| crystal | space group | theory | CBM effective mass [m_e] |
|---|---|---|---|
| trigonal Be5MgS4Te2 | P3m1, #156 | DFT-PBEsol | 0.61 |
| triclinic Zn3CdIn2P2N8 | P1, #1 | r²SCAN+D4 | 0.24 |
| orthorhombic GaAl3P3N | Pmm2, #25 | OFR2 | 0.21 |
| monoclinic InAt3 | C2/m, #12 | HSE06+D3(BJ) | 0.51 |